Computed values

We ran DFT-LDA on MgAlB4 in P6/mmm (remark: doubtful: it includes the strain energy of another functional's geometry) and found that its formation energy is -0.17 eV per atom.